Computed values

## amorphous Ga-Zn oxide (Ga:Zn = 2:1), 12 non-hydroxyl O atoms (those within 4 Å of the defect) at interstitial H (charge +1; as a hydroxyl; nearest metals Ga at 2.5 Å, Ga at 2.6 Å, Ga at 2.7 Å, Zn at 2.9 Å and Ga at 2.9 Å)
r²SCAN results
remark: not checked against measurements; a learned potential made the glass; includes a lasting rearrangement of the glass; without the cell's charged background, about 0.2 eV higher per unit of positive charge
initial-state ⟨E<sub>B</sub>(defect) − E<sub>B</sub>(no defect)⟩ for the O 1s level of the same atoms: 0.13 eV